First-principles data

r²SCAN+rVV10 gives Fm-3m Co₂FeAl(110) on top of F-43m TiNiSn(110) (remark: this method failed a lab check: work of separation) an ideal work of separation (W_sep) of 4.44 J/m².
r²SCAN+rVV10 gives I4₁/amd TiO₂(101) on top of Fdd2 Au₂O₃(010) an ideal work of separation (W_sep) of 2.17 J/m², a shortest interfacial contact distance of 2.00 Å and an interface dipole barrier of 0.168 eV.
r²SCAN+rVV10 gives Im-3m W(110) on Fd-3m La2Zr2O7(110) a shortest interfacial contact distance of 1.89 Å and an interface dipole barrier of 2.04 eV.
r²SCAN+rVV10 gives Fm-3m Al(111) on top of Fd-3m LiZn(111) an ideal work of separation (W_sep) of 1.27 J/m², a shortest interfacial contact distance of 2.56 Å and a contact potential difference Φ(Al) − Φ(LiZn) of 1.15 eV.